- the reaction CH3OH* → CH3O* + H* on Ru(10-15) precovered with 1.8 PhEt per nm², 1.69 nm² cell, PhEt: ethylbenzene: harmonic transition-state theory on rev-vdW-DF2 (remark: this method missed its lab check on clean surfaces' barriers) log10 of the forward rate constant in s⁻¹ at 200 °C 10.6, log10 of the forward rate constant in s⁻¹ at 300 °C 10.9, log10 of the forward rate constant in s⁻¹ at 400 °C 11.1, log10(k_rev/s⁻¹) at 300 °C, per site at unit coverages 0.9
- reaction Rh(acac)(cod)* + H* → Rh(cod)* + Hacac* on Rh(100), Hacac: acetylacetone (enol), acac: acetylacetonate, cod: 1,5-cyclooctadiene: harmonic transition-state theory on RPBE//rev-vdW-DF2 (remark: the saddle is only one stage's, and another may be higher; DFT didn't follow the whole path) log10 k_fwd (s⁻¹ per site, unit coverages) at 200 °C 4.0, log10 k_fwd (s⁻¹ per site, unit coverages) at 300 °C 5.7, log10 k_fwd (s⁻¹ per site, unit coverages) at 400 °C 6.8, log10(k_rev/s⁻¹) at 300 °C, per site at unit coverages -0.8